| Formula | Symmetry | Method | Remark | Calculated band gap [eV] | observed |
|---|---|---|---|---|---|
| tetragonal LiCo4Mn5Si10N20 | I-4, No. 82 | r2SCAN | - | 0.00 | - |
| PrY3H6 | P-3m1 | r²SCANh | 4f levels left out | 0.00 | - |
| AgS | Cmce | r²SCAN+rVV10 | - | 1.36 | - |
| Tl2SnS3 | Pnma | G0W0 with spin-orbit coupling | - | 1.78 | Tl2SnS3 (C2/m): band gap = 1.44 eV (indirect) |
| rhombohedral Cd2NiO2(OH)2 | R-3m, No. 166 | HSE06 | - | 2.33 | - |
| rhombohedral WCo3B2 | R-3m, No. 166 | r2SCAN | - | 0.00 | - |
| orthorhombic N2S3Cl | Pbca, No. 61 | HSE06 | - | 1.82 | - |
| monoclinic Tl2Si2O7 | C2/m, No. 12 | HSE06 | - | 2.59 | - |
| LiMnSb | P4/nmm | r²SCANh | - | 1.18 | - |
| orthorhombic ScMoSbO6 | P21212, No. 18 | r²SCAN+rVV10 | - | 2.76 | - |
| monoclinic MnFeF5 | C2/c, No. 15 | HSE06 | - | 2.85 | - |
| monoclinic Cu2AgP2 | P21/c, No. 14 | r²SCAN+rVV10 | - | 0.00 | - |
| rhombohedral Na3SbTeSe3 | R3m, No. 160 | G0W0 with spin-orbit coupling | - | 1.94 | - |
| anti-Ruddlesden-Popper Ca4Sb2O | - | HSE06 | - | 1.54 | - |
| triclinic Ca2NiMoO6 | P-1, No. 2 | r²SCAN+U | - | 2.35 | - |
| cubic rubidium auride | Pm-3m, No. 221 | HSE06 | - | 0.31 | - |
| orthorhombic NbFeSi | Pnma, No. 62 | r2SCAN | - | 0.00 | - |
| monoclinic CdCr2S3 | Cc, No. 9 | HSE06 | - | 0.55 | - |
| orthorhombic NbRuS4 | Pnma, No. 62 | r²SCAN+rVV10 | - | 0.00 | - |
| triclinic Al2MoSe4 | P1, No. 1 | r²SCAN+rVV10 | - | 1.03 | - |
| YBiO | Cmcm | r²SCAN+rVV10 | - | 0.00 | - |
| monoclinic Zr2GeO6 | C2/c, No. 15 | r²SCAN+rVV10 | - | 4.56 | - |
| monoclinic Ag26W7O34 | P2, No. 3 | HSE06 | - | 1.53 | - |
| orthorhombic Ca5La3Ni2Ti4N12 | Amm2, No. 38 | r2SCAN | - | 0.00 | - |